DFT results

r2SCAN+SOC gives WMo2Al8 in C2/m a DOS near E_F (about ±0.4 eV) of 0.168 states/eV per atom.
MS-B86bl gives a neutral native silver interstitial (Ag_i) in tetragonal Y4Ag in I4/mmm (simulation box of 25 atoms) a DOS near E_F (about ±0.4 eV) of 1.328 states/eV per atom.
HISS predicts that a neutral vacancy on the titanium sublattice (V_Ti) in orthorhombic Sc3TiN4 in Cmmm (simulation box of 32 atoms) has a DOS near E_F (about ±0.4 eV) of 0.000 states/eV per atom.
r2SCAN+rVV10 gives tetragonal Ta4CrFe3 in P4/mmm a DOS near E_F (about ±0.4 eV) of 0.704 states/eV per atom, a degree of spin polarisation around E_F of 23.42 % and a maximum local spin moment of 1.710 μ_B.
r2SCAN+rVV10 predicts that aluminum replacing gallium (Al_Ga) in monoclinic SrMnGa2Ge in P2/m (1/12 substitution) has a DOS near E_F (about ±0.4 eV) of 0.402 states/eV per atom, a degree of spin polarisation around E_F of 14.82 %, a total spin moment m_s of the cell of 11.01 μ_B and a maximum local spin moment of 2.247 μ_B.
r2SCAN+D3(BJ)+SOC predicts that Sb substituting for Ti in Ti3AlC in C2/m (1 in 21) has a DOS near E_F (about ±0.4 eV) of 0.659 states/eV per atom.
DFT (PBEsol) predicts that hexagonal LaRh6Ge4 in P-6m2 has a DOS near E_F (about ±0.4 eV) of 0.416 states/eV per atom.
DFT (PBEsol) gives orthorhombic TiRuGe in Pnma a DOS near E_F (about ±0.4 eV) of 0.584 states/eV per atom.
HSE12s gives a neutral vacancy on the palladium sublattice (V_Pd) (site 3 of 3) in tetragonal La2Pd4GeAs3 in P-4m2 (simulation box of 30 atoms) a DOS near E_F (about ±0.4 eV) of 0.368 states/eV per atom.
HSEsol gives Y2PdGa7 in P4mm a DOS near E_F (about ±0.4 eV) of 0.237 states/eV per atom.
DFT-LDA gives YZr5N6 in C2/m a DOS near E_F (about ±0.4 eV) of 0.292 states/eV per atom.
DFT (PBEsol) predicts that a neutral vacancy on the magnesium sublattice (V_Mg) in orthorhombic MgAg2Ga5 in Pbam (simulation box of 32 atoms) has a DOS near E_F (about ±0.4 eV) of 0.356 states/eV per atom.
hybrid DFT (HSE06) gives Mo substituting for In (6-fold site) in In3Se4 in R-3m (1 in 12) a DOS near E_F (about ±0.4 eV) of 0.216 states/eV per atom, a degree of spin polarisation around E_F of 9.10 % and a maximum local spin moment of 2.412 μ_B.
DFT (PBEsol) gives carbon replacing boron (C_B) in cubic Mn2Co21B6 in Fm-3m (1/6 substitution) a DOS near E_F (about ±0.4 eV) of 1.215 states/eV per atom, a degree of spin polarisation around E_F of -17.87 %, a total spin moment m_s of the cell of 24.64 μ_B and a maximum local spin moment of 2.446 μ_B.
DFT (r2SCAN) predicts that titanium replacing hafnium (Ti_Hf) (11-fold site) in hexagonal Hf2Ge in P-62m (1/18 substitution) has a DOS near E_F (about ±0.4 eV) of 0.470 states/eV per atom.
DFT (PBEsol) predicts that WRu5Si4 in P4/mmm (remark: doubtful) has a DOS near E_F (about ±0.4 eV) of 0.283 states/eV per atom.
HSEsol gives Sn2Si4C3Ge3 in P1 a DOS near E_F (about ±0.4 eV) of 0.156 states/eV per atom.
DFT (r2SCAN) gives vanadium replacing lanthanum in rhombohedral LaCuO3 in R-3c (1/8 substitution) a DOS near E_F (about ±0.4 eV) of 0.269 states/eV per atom.
DFT (r2SCAN) gives a neutral Al-on-Ni antisite in Ni2ZnAl2 in P4/mbm (30-atom cell) a DOS near E_F (about ±0.4 eV) of 0.243 states/eV per atom.
DFT-LDA predicts that SrPtGa in P63/mmc has a DOS near E_F (about ±0.4 eV) of 0.567 states/eV per atom.
hybrid DFT (HSE06) predicts that neutral antisite palladium on the zirconium sublattice (Pd_Zr) in tetragonal Zr2PdSi2 in P4/mbm (simulation box of 40 atoms) (remark: doubtful: the average over energy may be far from the value at the Fermi level itself, and can even change the other way) has a DOS near E_F (about ±0.4 eV) of 0.309 states/eV per atom.
EV93 gives nitrogen replacing carbon (N_C) in tetragonal disilicon carbide (Si2C) in I4_1/amd (1/10 substitution) a DOS near E_F (about ±0.4 eV) of 0.170 states/eV per atom.
HSEsol predicts that neutral antisite nickel on the iron sublattice (Ni_Fe) (next to 4 B, 8 Co, 2 Fe and 1 Ni) in orthorhombic Fe3Co4NiB4 in Cmm2 (simulation box of 36 atoms) has a DOS near E_F (about ±0.4 eV) of 0.235 states/eV per atom, a degree of spin polarisation around E_F of -13.52 %, a total spin moment m_s of the cell of 39.51 μ_B and a maximum local spin moment of 2.983 μ_B.
r2SCAN-L gives trigonal Sr3ZrFe2O9 in P-3m1 a DOS near E_F (about ±0.4 eV) of 0.216 states/eV per atom, a degree of spin polarisation around E_F of -16.16 % and a maximum local spin moment of 3.076 μ_B.